DFT results

HISS run on Ge dangling bond (backed by two O and one Ge) with P in place of the Ge near the interface of GeO2 on Ge(001) (model 2), 1.2 Å from interface 1 on the amorphous GeO2 side (remark: one site in one model; not checked against measurements) finished: passivation reaction energy (negative if exothermic) exchanging atoms with black P and Ge (Fermi level at mid-gap of Ge) = -0.99 eV